Crystal, Symmetry, System, Theory, Remark, Result
rhombohedral FrRb2Ag3P2, R-3m, -, PBEsol, doubtful, mean electronic dielectric constant ε∞ 7.630; directionally averaged long-wavelength refractive index 2.762
Li3Ag2AuF6, C2/m, -, AK13, -, mean electronic dielectric constant ε∞ 3.629; directionally averaged long-wavelength refractive index 1.905
Na2BaSnO4, I-42m, -, r2SCAN+D3(BJ), -, mean electronic dielectric constant ε∞ 3.284; directionally averaged long-wavelength refractive index 1.812; Δn (ne − no) 0.017
monoclinic Rb2AuCuSe2, C2/m, +2% uniaxial strain along [100], r2SCAN+D3(BJ), -, mean electronic dielectric constant ε∞ 4.417; directionally averaged long-wavelength refractive index 2.102
SnSi4C5, I-4m2, -, PBEsol, doubtful, "mean electronic dielectric constant ε∞ 7.615; Tr(κL)/3 at 300 K 146.8 W/(m·K); κL perpendicular to c at 300 K 184.8 W/(m·K); mean phonon thermal conductivity κph at 300 K, excluding phonon-isotope scattering 180.9 W/(m·K); directionally averaged long-wavelength refractive index 2.760"
tetragonal Li2AgPS4, I-42m, -, r2SCAN, -, mean electronic dielectric constant ε∞ 4.870; directionally averaged long-wavelength refractive index 2.207; Δn (ne − no) -0.182
KMgCuS2, P2/c, +4.5% shear strain between [001] and [010], PBEsol, -, mean electronic dielectric constant ε∞ 4.481; directionally averaged long-wavelength refractive index 2.117
monoclinic LaLuS2F2, C2/m, -, r2SCAN+D4, -, mean electronic dielectric constant ε∞ 5.311; directionally averaged long-wavelength refractive index 2.304
rhombohedral Be2Cd2S3Te, R3m, -, PBEsol, doubtful, mean electronic dielectric constant ε∞ 6.498; directionally averaged long-wavelength refractive index 2.549
orthorhombic RbKAuAs, Ama2, at 6 GPa, r2SCAN, doubtful, mean electronic dielectric constant ε∞ 7.534; directionally averaged long-wavelength refractive index 2.745
Cs2NaInBr2Cl4, I4/mmm, -, r2SCAN+D3(BJ), -, mean electronic dielectric constant ε∞ 2.904; directionally averaged long-wavelength refractive index 1.704; Δn (ne − no) 0.026
tetragonal Li2RbPSe4, I-42m, -, r2SCAN, -, mean electronic dielectric constant ε∞ 4.401; directionally averaged long-wavelength refractive index 2.098
AgInAt4, I-4, +0.8% biaxial strain in the (001) plane, r2SCAN+D4, -, mean electronic dielectric constant ε∞ 4.921; directionally averaged long-wavelength refractive index 2.218
triclinic ZnIn3AsTe4, P1, -, r2SCAN, doubtful, mean electronic dielectric constant ε∞ 9.257; directionally averaged long-wavelength refractive index 3.042
monoclinic Cu2SiS3, Cc, "+3.6% uniaxial strain along [001], other dimensions held", PBEsol, doubtful, mean electronic dielectric constant ε∞ 9.861; directionally averaged long-wavelength refractive index 3.140
Ba3SeO6, R-3, -, PBEsol, -, mean electronic dielectric constant ε∞ 4.349; directionally averaged long-wavelength refractive index 2.085; Δn (ne − no) -0.018